First-principles data

Compound & Method & Remark & Ea from the adsorbed reactant [eV] \\
\hline
Ru(CO)5* dissociation into Ru(CO)4* and CO* on Ru(0001) & r2SCAN+rVV10//rev-vdW-DF2 & the same calculation in rev-vdW-DF2 missed its lab check; a ligand is bound by another atom than usual; it probably has a faster way to split & 0.08 \\